First-principles data

Ta2CrFe (Fm-3m), +3% biaxial strain in the (001) plane by HSE → D(E) averaged from about 0.2 eV below to about 0.2 eV above EF 0.189 states/eV per atom, avg. Fermi velocity vF 4.885 10⁵ m/s, total energy per atom referenced to zero strain 42.17 meV atom⁻¹, avg. in-plane stress (+ = tension) 15.08 GPa
InRh2Zn (Fm-3m) by SG4 → D(E) averaged from about 0.2 eV below to about 0.2 eV above EF 0.320 states/eV per atom, avg. Fermi velocity vF 6.751 10⁵ m/s
Au2LaP2Sr (P-3m1), -1.2% uniaxial strain parallel to [11-20] by optB88-vdW → D(E) averaged from about 0.2 eV below to about 0.2 eV above EF 0.368 states/eV per atom
Ta3Pd (Pm-3n) by optPBE-vdW → D(E) averaged from about 0.2 eV below to about 0.2 eV above EF 1.071 states/eV per atom, arithmetic mean of the Voigt and Reuss shear moduli 83.94 GPa, E_VRH 221.5 GPa, C11 396.6 GPa, C12 108.0 GPa, C44 57.48 GPa